Simulation summary

r2SCAN+rVV10 predicts that cubic Cs4Pa3NpS12 (Im-3m) has an enthalpy of formation of -1.76 eV per atom.